Formula  Symmetry  Functional  Result
MoZn9  #164  PBEsol, quasi-harmonic to first order  average linear thermal expansion coefficient at 300 K (PBEsol) 17.8 ppm/°C; average αL (PBEsol, 300–1000 K) 18.4 ppm/°C; Grüneisen γ (PBEsol, 300 K) 2.07; thermal pressure coefficient αK_T at 300 K (PBEsol) 5.87 MPa/K
Pb2MgUO6  #146  r2SCAN  mass density 9.05 g cm⁻³; energy relative to competing phases 41 meV/atom; energy of cohesion 5.40 eV per atom